According to r2SCAN, aluminum-site zirconium in Co2AlSi2 (P-3m1, trigonal) (sublattice concentration 1/9) has a lattice constant a of 3.926 Å, a lattice constant c of 4.594 Å, a mean distance from the doped site to its 6 nearest neighbours of 2.449 Å and a change in volume per atom of 1.899 %.
At the r2SCAN level, Au substituting for Ni (next to 4 Co, 2 Fe, 2 Mn and 4 Ni) in MnFeCo2Ni4 (P-4m2) (1 in 16) shows a lattice constant a of 3.573 Å, a lattice constant c of 7.095 Å, a mean distance from the doped site to its 12 nearest neighbours of 2.588 Å and a change in volume per atom of 2.350 %.
At the r2SCAN+rVV10 level, antimony-site copper (site 1 of 2) in trigonal GST-147 (doped with 8.33% copper) shows a lattice constant a of 4.225 Å, a lattice constant c of 24.20 Å, a mean distance from the doped site to its 6 nearest neighbours of 3.244 Å and a change in volume per atom of -1.532 %.
According to r2SCAN, tantalum-site niobium in TaB (tantalum monoboride) (Cmcm, orthorhombic) (doped with 7.14% niobium) has a lattice constant a of 3.280 Å, a lattice constant b of 8.694 Å, a lattice constant c of 3.154 Å, a mean distance from the doped site to its 7 nearest neighbours of 2.431 Å and a change in volume per atom of 0.123 %.
At the HSE06 level, β-cadmium oxalate shows a lattice constant a of 5.924 Å, a lattice constant b of 5.404 Å, a lattice constant c of 6.489 Å and a β of the conventional cell of 124.2 °.
According to r2SCAN, cadmium-site copper in Mg2CdZnO4 (I-42m, tetragonal) (sublattice concentration 1/8) has a lattice constant a of 4.680 Å, a lattice constant c of 9.256 Å, a mean distance from the doped site to its 4 nearest neighbours of 2.007 Å and a change in volume per atom of -1.034 %.
At the r2SCAN level, Ge substituting for Si in Nb5Si2P (Fmmm) (1 in 8) shows a lattice constant a of 9.256 Å, a lattice constant b of 9.253 Å, a lattice constant c of 11.87 Å, a mean distance from the doped site to its 9 nearest neighbours of 2.616 Å and a change in volume per atom of 0.400 %.
According to r2SCAN, aluminum-site chromium in double perovskite strontium aluminum tantalate (sublattice concentration 1/4) has a lattice constant a of 7.822 Å, a mean distance from the doped site to its 6 nearest neighbours of 1.953 Å and a change in volume per atom of 1.079 %.
According to PBEsol, TiCoNiCu (P4mm, tetragonal) has a lattice constant a of 2.969 Å, a lattice constant c of 5.301 Å, a density of 8.139 g/cm³, a mean distance to the nearest neighbour of 2.461 Å and a shortest distance between two atoms of 2.452 Å.
At the r2SCAN level, Ca4BiTe2I (I4/mmm) shows a lattice constant a of 6.422 Å and a lattice constant c of 13.03 Å.
At the r2SCAN level, palladium-site indium (6-fold site) in La6Pd13Zn4 (Im-3m, cubic) (sublattice concentration 1/26) shows a lattice constant a of 9.758 Å, a mean distance from the doped site to its 6 nearest neighbours of 3.093 Å and a change in volume per atom of 1.397 %.
At the r2SCAN+rVV10 level, ZrTi2Te6 (P-31m, trigonal) shows a lattice constant a of 6.693 Å and a lattice constant c of 6.652 Å.
At the PBEsol level, CsBeF3 (P212121, orthorhombic) shows a lattice constant a of 4.777 Å, a lattice constant b of 5.987 Å, a lattice constant c of 12.93 Å, a density of 3.572 g/cm³, a mean distance to the nearest neighbour of 1.816 Å and a shortest distance between two atoms of 1.520 Å.
At the r2SCAN level, Ge3Si (P21/m, monoclinic) shows a lattice constant a of 6.527 Å, a lattice constant b of 3.949 Å and a lattice constant c of 6.841 Å.
At the r2SCAN level, rubidium-site barium (next to 4 Au and 2 Br) in Rb3AuBr2 (I4/mmm, tetragonal) (sublattice concentration 1/15) shows a lattice constant a of 4.890 Å, a lattice constant c of 20.77 Å, a mean distance from the doped site to its 6 nearest neighbours of 3.267 Å and a change in volume per atom of -0.918 %.
According to r2SCAN, arsenic-site phosphorus (5-fold site) in La2Pd4GeAs3 (C222, orthorhombic) (sublattice concentration 1/9) has a lattice constant a of 6.194 Å, a lattice constant b of 6.214 Å, a lattice constant c of 10.11 Å, a mean distance from the doped site to its 5 nearest neighbours of 2.429 Å and a change in volume per atom of -0.678 %.